| Crystal | Space group | Case | Theory | Remark | Result |
|---|---|---|---|---|---|
| Hf4SnC2Bi | P-6m2 | Ga_Sn center, 1/4 substitution | vdW-DF3-opt2 | doubtful: it includes the strain energy of another functional's geometry | substitution energy E_sub 0.0 eV |
| B1 TaC | - | Cd_Ta center, 1/27 substitution | r2SCAN meta-GGA | - | cell parameter a 4.474 Å; mean dopant–neighbour distance over the 6 closest atoms 2.334 Å; ΔV/V (per-atom volumes) 0.775 % |